Computed values

transition-state theory on HSE06-D3(BJ)//r2SCAN+rVV10 run on methylated amorphous SiO2 (a model of SiOCH), with 2.8 Si-CH3 and 1.4 OH per nm², carrying the product of Ru(chd)(CO)3 → Ru(chd)(CO)2* + CO, reaction Ru(chd)(CO)2* + H2 → Ru(chd)(CO)2(H2) (which leaves the surface), 1.45 nm² cell, gas at 10 Pa (remark: not checked against measurements; one patch of a glass that a learned potential made; the slab may have a lower form) finished: activation energy for reaction out of the adsorbed state from the Arrhenius equation at 250 °C = 0.34 eV, log10(k/s⁻¹) from the adsorbed state at 250 °C = 8.7, log10 of the reverse rate constant in s⁻¹ at 250 °C = 8.2, base-10 logarithm of the product desorption rate constant in s⁻¹ at 250 °C = 12.9, log10 of the reaction probability per impingement at T = 250 °C = -3.4
transition-state theory on optB88-vdW//r2SCAN+rVV10 run on a-Si3N4 slab terminated by NH2 (4.3 nm⁻²) and NH (4.3 nm⁻²), reaction [C5H7O2]* + MoCl5 → Cl* + [C5H7O2]MoCl4 at a full inhibitor layer of acetylacetone (enol) (bound by Hacac + NH2* → C5H7O2* + NH3; 3.4 per nm²), 1.16 nm² cell, gas at 10 Pa (remark: not checked against measurements; a higher saddle may lie on the way; from a constrained structure, not a true saddle; its edge-sharing tetrahedra may be unusually reactive; one patch of a glass that a learned potential made; the slab has a lower form; with estimated vibrations) finished: activation energy for reaction out of the adsorbed state from the Arrhenius equation at 400 °C = 4.03 eV, log10(k/s⁻¹) from the adsorbed state at 400 °C = -17.0, log10 of the reverse rate constant in s⁻¹ at 400 °C = -7.4, log10 of the reaction probability per impingement at T = 400 °C = -24.8
transition-state theory on r2SCAN+rVV10 run on W (110), bare, reaction SiMe2(C2H4CF3)(NMe2) → C7H15F3NSi* + H* (by C-H scission; SiMe2(C2H4CF3)(NMe2) = (dimethylamino)dimethyl(3,3,3-trifluoropropyl)silane), 1.13 nm² cell, gas at 10 Pa (remark: this method missed its lab check on sticking probabilities) finished: activation energy for reaction out of the adsorbed state from the Arrhenius equation at 250 °C = 0.21 eV, log10 of the pre-exponential factor for the reaction from the adsorbed state in s⁻¹ at 250 °C = 12.3, log10(k/s⁻¹) from the adsorbed state at 250 °C = 10.3, log10 of the reverse rate constant in s⁻¹ at 250 °C = 0.2, log10 of the reaction probability per impingement at T = 250 °C = 0.0
transition-state theory on ωB97M-V//r2SCAN+rVV10 run on amorphous HfO2 with 6.7 OH per nm², reaction O-H* + Hf(NEtMe)4 → O-Hf(NEtMe)3* + HNEtMe (Hf(NEtMe)4 = tetrakis(ethylmethylamido)hafnium) at a full inhibitor layer of bis(dimethylamino)dimethylsilane (bound by SiMe2(NMe2)2 + H* → SiC4H12N* + C2H7N; 1.7 per nm²), less one molecule per cell,, 1.19 nm² cell, gas at 10 Pa (remark: not checked against measurements; crowded by its periodic images; one patch of a glass that a learned potential made; other bonds change too; with estimated vibrations) finished: activation energy for reaction out of the adsorbed state from the Arrhenius equation at 250 °C = 0.00 eV, log10(k/s⁻¹) from the adsorbed state at 250 °C = 9.4
transition-state theory on optB88-vdW//r2SCAN+rVV10 run on a-Al2O3 with a surface OH coverage of 7.2 per nm², reaction O-H* + Ru(tmm)(CO)3 → O-Ru(CO)3(tmm·H)* (Ru(tmm)(CO)3 = tricarbonyl(trimethylenemethane)ruthenium) at a full inhibitor layer of (dimethylamino)trimethylsilane (bound by SiMe3(NMe2) + H* → SiC3H9* + C2H7N; 2.7 per nm²), less one molecule per cell,, 1.11 nm² cell, gas at 10 Pa (remark: not checked against measurements; one patch of a glass that a learned potential made; the slab has a lower form; with estimated vibrations) finished: activation energy for reaction out of the adsorbed state from the Arrhenius equation at 250 °C = 1.23 eV, log10(k/s⁻¹) from the adsorbed state at 250 °C = 0.5, log10 of the reverse rate constant in s⁻¹ at 250 °C = 3.1, log10 of forward reaction events per site per second at 250 °C, disregarding the reverse reaction = -4.8
transition-state theory on r2SCAN+rVV10 run on Ru (0001), bare, reaction Ru(PhEt)(Et-chd) → Ru(PhEt)* + Et-chd* (Ru(PhEt)(Et-chd) = (1-ethyl-1,4-cyclohexadiene)(ethylbenzene)ruthenium) at a full inhibitor layer of butanethiol (bound by BuSH → C4H9S* + ½ H2; 5.7 per nm²), less one molecule per cell,, 1.57 nm² cell, gas at 10 Pa (remark: not checked against measurements; from a constrained structure, not a true saddle; with estimated vibrations) finished: activation energy for reaction out of the adsorbed state from the Arrhenius equation at 250 °C = 4.98 eV, log10 of the pre-exponential factor for the reaction from the adsorbed state in s⁻¹ at 250 °C = 15.0, log10(k/s⁻¹) from the adsorbed state at 250 °C = -33.0, log10 of the reaction probability per impingement at T = 250 °C = -45.4
transition-state theory on r2SCAN+rVV10 run on Cu2O(100) with a bridging OH density of 5.6 nm⁻², as a model of the native oxide on Cu, reaction C5H7O2* + H2 → Hacac + H* at a full inhibitor layer of acetylacetone (enol) (bound by Hacac + OH* → C5H7O2* + H2O; 2.8 per nm²), 1.43 nm² cell, gas at 10 Pa (remark: this method missed its lab check on layers' densities and losses; a higher saddle may lie on the way) finished: activation energy for reaction out of the adsorbed state from the Arrhenius equation at 250 °C = 0.98 eV, log10 of the pre-exponential factor for the reaction from the adsorbed state in s⁻¹ at 250 °C = 10.1, log10(k/s⁻¹) from the adsorbed state at 250 °C = 0.6, log10 of the reverse rate constant in s⁻¹ at 250 °C = 2.6, log10 of the reaction probability per impingement at T = 250 °C = -12.1